compound & space group & functional & K_0 [GPa] \\
\hline
Ag-In compound Ag7In5 & No. 44 & PET-OMat-S (machine-learned potential) & 64 \\
Mg-Ga compound MgGa3 & No. 221 & DFT (PBEsol) & 58 \\
SrO2 (strontium peroxide) & No. 139 & r2SCAN+rVV10 & 92 \\
In6N5P & No. 8 & PET-OMat-S (machine-learned potential) & 103 \\